Calculated properties

hybrid DFT (HSE06) predicts that W on Ti's site in rutile TiO2 [P42/mnm] (charge 0, spin 1, about Cs symmetry, nucleus: O with 2 Ti at 1.95 to 2.00 Å and 1 W at 1.99 Å, 4.6 Å from the atom with the most spin, mean of 2 alike) has a principal ¹⁷O hyperfine value (smallest in size) of 4.57 MHz, a principal ¹⁷O hyperfine value (middle in size) of -4.72 MHz, a principal ¹⁷O hyperfine value (largest in size) of 4.77 MHz and a core-polarization part of the isotropic ¹⁷O hyperfine coupling of 1.15 MHz.

hybrid DFT (HSE06) gives an Al dopant on a Ge site in hexagonal germania (charge 0, spin 1/2, about C1 symmetry, nucleus: O with 1 Al at 1.72 Å and 1 Ge at 1.72 Å, 2.68 Å from the atom with the most spin) (remark: HSE06, which gave the structure, may spread the hole too far) a principal ¹⁷O hyperfine value (smallest in size) of 5.35 MHz, a principal ¹⁷O hyperfine value (middle in size) of 5.43 MHz, a principal ¹⁷O hyperfine value (largest in size) of -57.0 MHz and a core-polarization part of the isotropic ¹⁷O hyperfine coupling of 17.5 MHz.

hybrid DFT (HSE06) predicts that an Os dopant on a Zr site in monoclinic zirconium dioxide [#14] (charge +2, spin 1, about C1 symmetry, nucleus: O with 1 Os at 1.98 Å and 2 Zr at 2.13 Å, 1.98 Å from the atom with the most spin) has a principal ¹⁷O hyperfine value (smallest in size) of 1.32 MHz, a principal ¹⁷O hyperfine value (middle in size) of -2.32 MHz, a principal ¹⁷O hyperfine value (largest in size) of -12.1 MHz and a core-polarization part of the isotropic ¹⁷O hyperfine coupling of 2.71 MHz.

hybrid DFT (HSE06) gives a Tc dopant on a Ti site in tetragonal STO (charge +1, spin 1, about C1 symmetry, nucleus: O with 1 Tc at 1.94 Å, 1 Ti at 2.02 Å and 2 Sr at 2.69 to 2.74 Å, 1.94 Å from the atom with the most spin) (remark: some of the distortion may be the host's own) a principal ¹⁷O hyperfine value (smallest in size) of 3.65 MHz, a principal ¹⁷O hyperfine value (middle in size) of 6.39 MHz, a principal ¹⁷O hyperfine value (largest in size) of -12.2 MHz and a core-polarization part of the isotropic ¹⁷O hyperfine coupling of 2.88 MHz.

hybrid DFT (HSE06) predicts that an Y dopant on a Hf site adjacent to an Al dopant on a Hf site in monoclinic hafnia (charge -1, spin 1/2, about C1 symmetry, nucleus: O with 1 Al at 1.88 Å, 1 Hf at 2.14 Å and 1 Y at 2.53 Å, with the most spin) (remark: this charge is never the stable one) has a principal ¹⁷O hyperfine value (smallest in size) of 27.8 MHz, a principal ¹⁷O hyperfine value (middle in size) of 28.5 MHz, a principal ¹⁷O hyperfine value (largest in size) of -228 MHz and a core-polarization part of the isotropic ¹⁷O hyperfine coupling of 73.2 MHz.

hybrid DFT (HSE06) gives a missing La atom adjacent to a Ge dopant on a La site in hexagonal lanthana (charge -1, spin 1/2, about C1 symmetry, nucleus: O with 4 La at 2.37 to 2.48 Å, 2.78 Å from the atom with the most spin) (remark: this charge is never the stable one) a principal ¹⁷O hyperfine value (smallest in size) of 1.17 MHz, a principal ¹⁷O hyperfine value (middle in size) of 1.25 MHz, a principal ¹⁷O hyperfine value (largest in size) of -27.0 MHz and a core-polarization part of the isotropic ¹⁷O hyperfine coupling of 8.00 MHz.

hybrid DFT (HSE06) predicts that a Sn dopant on a Zn site adjacent to a Cu dopant on a Zn site in wurtzite zinc oxide [#186] (charge +2, spin 1/2, about C1 symmetry, nucleus: O with 1 Cu at 1.89 Å and 3 Zn at 1.95 to 2.01 Å, 1.89 Å from the atom with the most spin) has a principal ¹⁷O hyperfine value (smallest in size) of -6.42 MHz, a principal ¹⁷O hyperfine value (middle in size) of -6.93 MHz, a principal ¹⁷O hyperfine value (largest in size) of -42.0 MHz and a core-polarization part of the isotropic ¹⁷O hyperfine coupling of 9.22 MHz.

hybrid DFT (HSE06) gives a missing O atom adjacent to a Zn dopant on a Ga site in monoclinic gallium(III) oxide (charge 0, spin 1/2, on the O site with 3 Ga at a mean 1.91 Å and the Ga site with 6 O at a mean 2.00 Å, about C1 symmetry, nucleus: O with 3 Ga at 1.84 to 1.95 Å, 1.85 Å from the atom with the most spin) (remark: this charge is never the stable one) a principal ¹⁷O hyperfine value (smallest in size) of -40.7 MHz, a principal ¹⁷O hyperfine value (middle in size) of -41.4 MHz, a principal ¹⁷O hyperfine value (largest in size) of -72.3 MHz and a core-polarization part of the isotropic ¹⁷O hyperfine coupling of 7.68 MHz.

hybrid DFT (HSE06) predicts that a P dopant on a Si site adjacent to an Al dopant on a Si site in hafnium silicate [#141] (charge -1, spin 1/2, about C1 symmetry, nucleus: O with 1 P at 1.69 Å and 2 Hf at 2.11 to 2.17 Å, 1.69 Å from the atom with the most spin) (remark: this charge is never the stable one) has a principal ¹⁷O hyperfine value (smallest in size) of -123 MHz, a principal ¹⁷O hyperfine value (middle in size) of -125 MHz, a principal ¹⁷O hyperfine value (largest in size) of -206 MHz and a core-polarization part of the isotropic ¹⁷O hyperfine coupling of 20.4 MHz.

hybrid DFT (HSE06) predicts that a Na dopant on a Mg site adjacent to a B dopant on a Mg site in magnesium oxide [#225] (charge -1, spin 1/2, about Cs symmetry, nucleus: O with 6 Mg at 2.05 to 2.12 Å, 4.2 Å from the atom with the most spin, mean of 2 alike) has a principal ¹⁷O hyperfine value (smallest in size) of -6.59 MHz, a principal ¹⁷O hyperfine value (middle in size) of -6.62 MHz, a principal ¹⁷O hyperfine value (largest in size) of -7.64 MHz and a core-polarization part of the isotropic ¹⁷O hyperfine coupling of 0.06 MHz.

hybrid DFT (HSE06) gives a Sc dopant on a Hf site adjacent to a C dopant on an O site in ordered Hf0.5Zr0.5O2 [#7] (polar orthorhombic phase, Hf and Zr in alternate (001) planes, charge +2, spin 1/2, on the O site with 1 Hf and 2 Zr at a mean 2.11 Å, about C1 symmetry, nucleus: O with 2 Zr at 2.12 to 2.26 Å, 1 Sc at 2.15 Å and 1 Hf at 2.20 Å, 2.68 Å from the atom with the most spin) a principal ¹⁷O hyperfine value (smallest in size) of -7.26 MHz, a principal ¹⁷O hyperfine value (middle in size) of -7.28 MHz, a principal ¹⁷O hyperfine value (largest in size) of -14.4 MHz and a core-polarization part of the isotropic ¹⁷O hyperfine coupling of 1.52 MHz.

hybrid DFT (HSE06) gives an Os dopant on an In site in bixbyite indium(III) oxide [#206] (charge +2, spin 3/2, on the In site with 6 O at a mean 2.18 Å, about S6 symmetry, nucleus: O with 4 In at 2.10 to 2.26 Å, 4.05 Å from the atom with the most spin, mean of 6 alike) a principal ¹⁷O hyperfine value (smallest in size) of -1.45 MHz, a principal ¹⁷O hyperfine value (middle in size) of -2.44 MHz, a principal ¹⁷O hyperfine value (largest in size) of -3.64 MHz and a core-polarization part of the isotropic ¹⁷O hyperfine coupling of 0.81 MHz.